Q: What does HSE give for Cl on N's site beside a vacancy of N in free-standing monolayer h-BN (remark: a lower bound, as the guest's own compounds aren't counted; not checked against measurements)?
A: The formation energy in charge state 0, B-rich conditions, with Cl in equilibrium with Cl2 gas is 5.25 eV and the formation energy in charge state 0, N-rich conditions, with Cl in equilibrium with Cl2 gas is 10.59 eV.

Q: What does r²SCAN give for interstitial Si near the interface of SiO2 on Si(001) (model 3) (2.3 Å into the amorphous SiO2 from interface 1, bonded to 2 O + 2 Si at charge +2, bonded to 3 Si at charge -2) (remark: one site in one model; one charge is only metastable; includes a wider rearrangement of the stack; the defect moves or rebonds away from this site; not converged with the cell's size; its depth differs with its charge; the same calculation in HSE06 missed its lab check)?
A: The thermodynamic transition level ε(+2/0) relative to the Si valence band maximum is -0.96 eV, the thermodynamic transition level ε(+1/0) relative to the Si valence band maximum is -1.77 eV, the thermodynamic transition level ε(0/-1) relative to the Si valence band maximum is 2.35 eV and the thermodynamic transition level ε(0/-2) relative to the Si valence band maximum is 2.14 eV.

Task: estimate the TASK on r2SCAN geometries result for cubic BN (F-43m) with a 6.25% Sn fraction on the B sublattice (5.3×10²¹ cm⁻³) (periodic array of neutral dopants, at the undoped r2SCAN lattice, no spin-orbit coupling) (remark: the same calculation in HSE06 missed its lab check).
Answer: calculated carrier-induced bandgap shift at matched electron density (undoped host, uniform neutralising background) -0.117 eV, optical effective mass of the undoped host with the same number of electrons added in a jellium background 0.450 mₑ and unscreened Drude plasma energy with the dopants replaced by jellium at the same free-electron density 4.03 eV

Q: What does r2SCAN+rVV10 give for an m-ZrO2 (-111) slab in vacuum (P21/c, 6 cation layers) (bare, doped with 2 Ga for Zr and 1 O vacancy per 44 Å² cell, dopants in the outermost cation layer) (remark: not checked against measurements)?
A: The mean bond-vector displacement upon doping in cation plane 1 from the face nearest the dopants is 0.64 Å, the mean bond-vector displacement upon doping in cation plane 2 from the face nearest the dopants is 0.26 Å, the mean bond-vector displacement upon doping in cation plane 3 from the face nearest the dopants is 0.14 Å, the mean bond-vector displacement upon doping in cation plane 4 from the face nearest the dopants is 0.08 Å, the mean bond-vector displacement upon doping in cation plane 5 from the face nearest the dopants is 0.05 Å and the mean bond-vector displacement upon doping in cation plane 6 from the face nearest the dopants is 0.04 Å.

Q: What does r²SCAN give for an O atom (bonded to 1 In, 2 Ga and 1 Zn at 1.88 to 2.22 Å) in amorphous In-Ga-Zn oxide (In:Ga:Zn = 3:2:1) (defect-free, quenched sample 4) (remark: such values missed their lab check; a learned potential made the glass)?
A: The nuclear quadrupole coupling constant C_Q of ¹⁷O is 2.75 MHz and the EFG tensor asymmetry is 0.55.

Task: estimate the r2SCAN ΔSCF on r2SCAN+rVV10 geometries result for a Cl atom (bonded to 3 Ta of the surface) of the adsorbed product of the step AlCl3 → AlCl2* + Cl* on Ta(110) (clean surface) (coverage 0.81 per nm²) (remark: not checked against measurements; the product may have lower forms).
Answer: ΔBE(Cl 2p3/2) vs. Cl bonded to Al in AlCl3(g) (adsorbate-free surface work function Φ added) -1.81 eV, Cl 2p3/2 BE shift, initial-state part (adsorbate-free surface WF added, reference: Cl bonded to Al in gas-phase AlCl3) 1.50 eV and Cl 2p3/2 BE shift due to final-state effects, referenced to Cl bound to Al in AlCl3 vapor (WF of the adsorbate-free surface added to the BE) -3.31 eV

Task: estimate the HSE06 ΔSCF result for an O atom (bonded to 1 O at 1.46 Å and 2 Hf at 2.19 to 2.32 Å; 2.7 Å from the defect's centre; 3.9 Å into the amorphous HfO2 from the interface) at interstitial O (charge 0; 2.8 Å into the amorphous HfO2 from the interface) in a stack of bilayer of a-HfO2 on top of a-In3GaZn2O8 (remark: atoms' shifts narrowly missed their lab check; one small model of the interface; includes a wider rearrangement of the stack; atoms move off their sites).
Answer: E_B − ⟨E_B⟩ for O 1s (average taken inside the amorphous HfO2 without the defect) 2.41 eV

Q: What does RPBE ΔSCF on r2SCAN+rVV10 geometries give for a surface Ti atom (bonded to 10 Si, and to C of the adsorbate; 2.1 Å below the adsorbate-free surface's top heavy atom) beside reacted CF (split into C (on Si and Ti) and F (on Ti)) on bare (001) surface of C54-TiSi2 (coverage 0.64 per nm²) (remark: its lab check passed, but had no case like this; the thin slab distorts; the surface is metastable, as it has a lower form; other products may be lower)?
A: The XPS chemical shift of Ti 2p3/2 from the substrate component is 0.32 eV.